Computed values

When Ca on Al's site in alpha-Al2O3 in R-3c (charge -1) is calculated with r²SCAN, the Ca self-force constant along the softest principal axis is 13.8 eV/Å², the middle eigenvalue of the on-site force-constant matrix of Ca is 25.4 eV/Å² and the Ca self-force constant along the stiffest principal axis is 25.4 eV/Å².

We ran HSE06 on Ca on Si's site in 4H-SiC in P63mc (4H polytype, quasi-cubic (k) Si site, charge +1, 3 unpaired electrons) (remark: its small supercell probably lowers the symmetry; from a small supercell, whose images affect the defect strongly) and found that its Ca self-force constant along the softest principal axis is 9.3 eV/Å², its middle eigenvalue of the on-site force-constant matrix of Ca is 12.9 eV/Å² and its Ca self-force constant along the stiffest principal axis is 13.3 eV/Å².

We ran r²SCAN on calcium on the indium site (Ca_In) in bixbyite In₂O₃ in Ia3̄, no. 206 (C2 site of the In sublattice, net charge -1) and found that its Ca self-force constant along the softest principal axis is 9.2 eV/Å², its middle eigenvalue of the on-site force-constant matrix of Ca is 12.0 eV/Å² and its Ca self-force constant along the stiffest principal axis is 13.9 eV/Å².